DFT results

| Compound | Space group | Case | Theory | Remark | Radial force constant for the shortest Ta–Ge contact (counting Ge atoms neighbouring Ta or its unrelaxed site) [eV/Å²] | Ta–Ge bond-stretching force constant (2nd to 4th closest Ge atoms among the neighbours of Ta and of its original site) [eV/Å²] | Ta–Ge stretching force constant for the 5th to 6th nearest Ge among the neighbors of Ta and of its initial site [eV/Å²] | Ta–Ge stretching force constant for the 7th to 8th nearest Ge among the neighbors of Ta and of its initial site [eV/Å²] | Ta–Ge bond-stretching force constant (9th closest Ge atom among the neighbours of Ta and of its original site) [eV/Å²] | Ta–Ge bond-stretching force constant (10th closest Ge atom among the neighbours of Ta and of its original site) [eV/Å²] |
|---|---|---|---|---|---|---|---|---|---|---|
| diamond-cubic Ge | Fd-3m | Ta substitutional, charge +1, Ta relaxed off the site, like an interstitial beside a vacancy | GGA-PBEsol | from a small supercell, whose images affect the defect strongly; the host's gap nearly or wholly closes in this functional; the force constants are rough; sensitive to a small gap between the defect's levels | 8.1 | 5.2 | 5.8 | 1.7 | 1.6 | 0.4 |